First-principles data

ordered Sr1.25Ca0.75Si (Pm) by r2SCAN+rVV10 → net spin moment 0.00 μB per atom